Simulation summary

- Hg-doped GaAs (F-43m, 6.25% of Ga sites substituted, 1.4×10²¹ cm⁻³), periodically doped with neutral impurities, r2SCAN cell parameters from before doping, excluding SOC: r2SCAN (remark: not checked against measurements) number of free holes per dopant 1
- GaSb (F-43m) with Ca on 3.12% of the Ga sites (5.5×10²⁰ cm⁻³), periodic array of neutral dopants, at the undoped r2SCAN+rVV10 lattice, site symmetry 3m, no spin-orbit coupling: r2SCAN (remark: not checked against measurements; another form is close in energy, and other methods may prefer it) number of free holes per dopant 1